{"compound": "BaGeSiH", "space_group": "P4/nmm, No. 129", "method": "r2SCAN", "magnetization M [μ_B/atom]": 0.00}
{"compound": "SrInSn", "space_group": "P6_3mc, No. 186", "method": "phonons alone in PBEsol, at 300 K", "300 K mean free path of conduction electrons [nm]": 3.9}
{"compound": "Zr3Nb2Ge3B", "space_group": "P6_3/mcm, No. 193", "method": "r2SCAN", "formation enthalpy [eV/atom]": -0.86}
{"compound": "PtGaSi", "space_group": "F-43m", "method": "r2SCAN", "flat-surface absorptance averaged over the solar spectrum [%]": 34, "localized surface plasmon resonance quality factor −ε1/ε2 at 532 nm": 0.20, "reflectance R at λ = 532 nm [%]": 45, "light transmittance τv of a layer of thickness 10 nm under daylight illumination [%]": 43, "reflectance contrast between polarisations at 532 nm [points]": 0}
{"compound": "LiHCl2", "space_group": "Pmn2_1, No. 31", "method": "Slack's formula on r2SCAN's elastic constants", "κL (Slack, 300 K) [W/(m K)]": 2.7}
{"compound": "Ba4SbTe2F7", "space_group": "P3m1", "method": "HSE06+D3", "formation enthalpy [eV/atom]": -3.22}
{"compound": "LiTiPd2", "space_group": "I4/mmm, No. 139", "method": "r2SCAN", "width of the photon-energy range with indefinite permittivity [eV]": 0.00, "chroma": 6, "lightness index L*": 78, "CIELAB a*": 0.00, "CIE b*": 6, "minimum plasma frequency over polarization directions [eV]": 3.26}
{"compound": "NaNbWO6", "space_group": "R3, No. 146", "method": "r2SCAN, of the electrons alone, at long wavelengths", "optical refractive index": 2.244, "birefringence": 0.107}